DFT results

kotulskite (PdTe) [No. 194], -1.2% axial strain in the [0001] direction / PBE+SOC / density of states within about 0.2 eV of the Fermi energy 0.502 states/eV per atom / average Fermi velocity 5.611 10⁵ m/s
CoPtNiAl$_{3}$ [No. 99] / PBE / density of states within about 0.2 eV of the Fermi energy 0.473 states/eV per atom